Calculated properties

RPBE on rescaled rev-vdW-DF2 geometries gives the inward B diffusion step at the CoAl(110) surface terminated by Al and Co (boron at 1.5 atoms per nm², moving from its lowest energy minimum at depths up to 2.15 Å to its lowest at depths of 2.15 to 4.3 Å) (remark: not checked against measurements; run without spin, though it may be magnetic; a host atom moved far off its site; not the effective barrier, as the route passes a lower minimum that would trap the atom) an energy of the saddle point relative to the starting site (without zero-point energy) of 2.31 eV.
r²SCAN on r²SCAN+rVV10 geometries predicts that a C atom (in CHO2, which has no bond to the surface; bonded to H and 2 O) of reacted HCOOH (split into CHO2 (with no bond to the surface) and H (on N)) on GaN(0001), with NH2 on three in four of the top Ga atoms and NH3 on the rest (coverage 0.95 per nm²) (remark: the slab has an unscreened polarization field; other products may be lower) has a Bader charge of C (ground state) of 1.67 e.
optB88-vdW//rev-vdW-DF2 predicts that the elementary step (CH3)2NNH2* → CH3N(CH2)NH2* + H* on (CH3)3CN-covered Mo(110) with 2.9 preadsorbed (CH3)3CN per nm² (slab cell with a surface area of 1.75 nm²) (remark: the same calculation in rev-vdW-DF2 missed its lab check on clean surfaces' barriers; the clean surface's cell may differ in width) has an energy of the transition state less that on the clean surface, both relative to the gas of 1.14 eV.
DFT (LDA) predicts that sphalerite-structure AlN:(Sr,Sn) with 8.33 at.% Sr and 8.33 at.% Sn relative to all cations (fully relaxed, single Al40Sr4Sn4N48 SQS) (remark: not checked against measurements) has a lattice constant a of 4.474 Å.
DFT-r2SCAN predicts that an O atom (bonded to 2 Ga and 1 Zn; 2.78 Å from the defect) at interstitial H (charge +1; as a hydroxyl; nearest metals Zn at 2.3 Å, Ga at 2.4 Å, Zn at 2.5 Å, Ga at 2.6 Å and Zn at 3.1 Å) in amorphous In-Ga-Zn oxide (In:Ga:Zn = 1:1:4) (remark: such values missed their lab check; a learned potential made the glass; includes a lasting rearrangement of the glass) has a quadrupole coupling C_Q of ¹⁷O of 5.82 MHz and a field-gradient asymmetry η of 0.13.
rev-vdW-DF2//r²SCAN+rVV10 gives the etch step *Ga + *OH + HI(g) → *Ga-I + H2O(g) (HI turning OH into H2O) on hydroxylated (010) surface of β-Ga2O3, with terminal and bridging OH at 5.8 and 5.8 nm⁻² respectively (A_cell = 1.37 nm²) (remark: not checked against measurements; a barrierless path may exist; a higher saddle may lie on the way; the saddle covers only a later part of the step; the saddle covers only part of the step) a reverse barrier (from the adsorbed products) of 0.40 eV.
DFT-PBEsol predicts that the band of the bend of OH bonded to Si (7 modes per cell) at the reacting site before the step O-H* + Hf(NMe2)4 → O-Hf(NMe2)3* + HNMe2 on 4H-SiC(0001) surface with each topmost Si atom terminated by one OH group (1.0 nm² per periodic cell) (remark: an idealized termination) has a harmonic wavenumber (intensity-weighted mean) of 1032 cm-1.
ωB97M-V/C-PCM//B3LYP-D4 gives HF attack on a ScCl2(H2O)-NHSc(OH)2(H2O) cluster representing ScN with Sc–N bond rupture in aqueous medium (3 extra explicit H2O, [etchant] = 1 M, incoming ligand coordinates to the metal first) (remark: this method missed its lab check; the metal has fewer neighbors than in many solids, so may react far more easily than its film; the metal may hold too few waters; ωB97M-V's barriers on metals are below measured ones; forms with a further bridge, which can be much lower, were left out) a Gibbs energy barrier at 25 °C (largest rise from the reactants or any minimum reached first) of 76.7 kJ/mol and a log10 of the Eyring rate per bond in s⁻¹ (25 °C, 1 mol/L of etchant) of -0.6.
DFT-r2SCAN predicts that Zn2SnO4 (P4122) with In on 3.12% of the Zn sites (7.7×10²⁰ cm⁻³) (periodic array of neutral dopants, site beside 6 O, at the undoped r2SCAN lattice, site symmetry 2, no spin-orbit coupling) (remark: not checked against measurements; another form is close in energy, and other methods may prefer it) has a number of free electrons per dopant of 1.
PW6B95-D3(BJ)//ωB97X-D3(BJ) gives the protonolysis reaction BBr3(g) + CH3CH(CH3)OH(g) → BBr2OCH(CH3)2(g) + HBr(g) (remark: the same calculation in ωB97M-V missed its lab check on activation energies) an activation enthalpy at 298 K (from separated reactants, singlet path) of 3.2 kJ/mol.
PBE0-D3(BJ)//ωB97X-D3(BJ) gives the gas-phase dissociative ionization e⁻ + Co(CO)2(NO)(NMe3) → Co(CO)(NO)(NMe3) + CO⁺ + 2 e⁻ (remark: not checked against measurements) a thermochemical threshold energy at 0 K of 15.28 eV.
ωB97M-V/SMD//B3LYP-D4 with 12 explicit outer waters and a learned potential's vibrations predicts that the aqueous conversion of [Ce(C6H15NO3)(H2O)5]³⁺ (tricapped trigonal prismatic, doublet, ligand bound by 3 alcohol OH and 1 amine N, protonated at coordinated alcohol O ×3) to [Ce(C6H15NO3)(H2O)4]³⁺ (dodecahedral, doublet, ligand bound by 3 alcohol OH and 1 amine N, protonated at coordinated alcohol O ×3) (balanced by liquid water; ligand, in any protonation state: triethanolamine) (remark: not checked against measurements; unsure by about 10 kJ/mol) has a standard Gibbs energy change at 25 °C of 15.0 kJ/mol.